Calculated properties

revPBE run on triclinic Hf3ZrO8 (P1, triclinic) (remark: doubtful: it includes the strain energy of another functional's geometry) finished: mixing energy relative to HfO2 and ZrO2 in the P21/c structure = 0.409 meV atom⁻¹
PBE run on monoclinic HZO (Pc, monoclinic) finished: mixing energy relative to HfO2 and ZrO2 in the P21/c structure = 0.922 meV atom⁻¹
r²SCAN run on HfZr3O8 (P1) (remark: doubtful: it includes the strain energy of another functional's geometry) finished: mixing energy relative to HfO2 and ZrO2 in the P21/c structure = 0.880 meV atom⁻¹